PBEsol predicts that TaMo<sub>2</sub>CN<sub>2</sub> (P-6m2) has a wavenumber of the lowest-lying optical phonon at the Brillouin zone centre (negative if imaginary) of 141.2 cm^-1. MACE-MPA-0 (machine-learned potential) predicts that Cd<sub>3</sub>ZnSTe<sub>3</sub> (R3m) has a wavenumber of the lowest-lying optical phonon at the Brillouin zone centre (negative if imaginary) of 24.77 cm^-1. SevenNet-l3i5+D3(BJ) (machine-learned potential) predicts that ZrW<sub>2</sub>O<sub>8</sub> (P-3m1) has a wavenumber of the lowest-lying optical phonon at the Brillouin zone centre (negative if imaginary) of 24.20 cm^-1. PET-OMat-S (machine-learned potential) predicts that CaAuZn3 (I4mm) has a wavenumber of the lowest-lying optical phonon at the Brillouin zone centre (negative if imaginary) of 62.38 cm^-1. MACE-MPA-0 (machine-learned potential) predicts that YSiO (R-3m) has a wavenumber of the lowest-lying optical phonon at the Brillouin zone centre (negative if imaginary) of 102.7 cm^-1. MACE-MPA-0 (machine-learned potential) predicts that Cs2In2As2O (C2/m) has a wavenumber of the lowest-lying optical phonon at the Brillouin zone centre (negative if imaginary) of 45.70 cm^-1. PET-OMat-S (machine-learned potential) gives TiVC (I41md) a wavenumber of the lowest-lying optical phonon at the Brillouin zone centre (negative if imaginary) of 200.0 cm^-1. PET-MAD-S 1.6 (machine-learned potential) predicts that KHgTlTe (F-43m) has a wavenumber of the lowest-lying optical phonon at the Brillouin zone centre (negative if imaginary) of 34.05 cm^-1. rVV10 predicts that Hf<sub>3</sub>S<sub>4</sub>Te<sub>2</sub> (C2/m) has a wavenumber of the lowest-lying optical phonon at the Brillouin zone centre (negative if imaginary) of 46.42 cm^-1. PET-OMat-S (machine-learned potential) gives Ba<sub>5</sub>AgZn<sub>4</sub> (P4/mmm) a wavenumber of the lowest-lying optical phonon at the Brillouin zone centre (negative if imaginary) of 25.98 cm^-1. PBEsol gives AuIn<sub>8</sub>Bi<sub>2</sub> (C2/m) a wavenumber of the lowest-lying optical phonon at the Brillouin zone centre (negative if imaginary) of 22.60 cm^-1. SevenNet-l3i5 (machine-learned potential) gives V2MnPd6 (C2/m) a wavenumber of the lowest-lying optical phonon at the Brillouin zone centre (negative if imaginary) of 53.39 cm^-1. PBEsol predicts that Cs2TlMnCl6 (Fm-3m) has a wavenumber of the lowest-lying optical phonon at the Brillouin zone centre (negative if imaginary) of 29.38 cm^-1. PBEsol gives ScSbTe (Pnma) a wavenumber of the lowest-lying optical phonon at the Brillouin zone centre (negative if imaginary) of 62.04 cm^-1. PBEsol predicts that BaMo3Te3 (P63/m) has a wavenumber of the lowest-lying optical phonon at the Brillouin zone centre (negative if imaginary) of 54.67 cm^-1. PET-MAD-S 1.6 (machine-learned potential) predicts that Hf<sub>4</sub>NbC<sub>2</sub>N<sub>3</sub> (Cm) has a wavenumber of the lowest-lying optical phonon at the Brillouin zone centre (negative if imaginary) of 120.2 cm^-1.